DFT results

Q: What does PW91 give for Hf2TiGeO8 (P2) (remark: doubtful: it includes the strain energy of another functional's geometry)?
A: The energy of mixing from HfTiO4 and HfGeO4 in the P2/c structure is -4.298 meV/atom.